Simulation summary

Ba2InSe4 [P21/m, no. 11] was studied in DFT-PBEsol, where its E_f equals -1.36 eV per atom.